First-principles data

compound & symmetry & functional & calculated energy band gap [eV] \\
\hline
SnCrAuS3 & Cmcm, No. 63 & HSE & 0.87 \\
C10H7BrClNO & P-1, No. 2 & HSE & 3.45 \\
RbSbSeS & P-1, No. 2 & HSE & 2.22 \\
SrAgO2 & C2/m & HSE & 1.56 \\